LiAg3ZrSe4 [P-43m, no. 215] by LDA+U => volume per atom 24 Å3/atom
strontium nitride chloride (Sr2NCl) [P63/mmc, no. 194], lattice fixed to that of Ca2NCl by HSE06 => computed E_gap 2.7 eV
ordered Li0.5Na0.5AgI2 [I-42m, no. 121] by LDA (remark: doubtful: it includes the strain energy of another functional's geometry) => mixing enthalpy with respect to I-42m LiAg3I4 and I-42m LiNa3I4 3.645 meV per atom
TiCu2Al2 [I4/mmm, no. 139] by PBEsol => E_form -0.2 eV atom⁻¹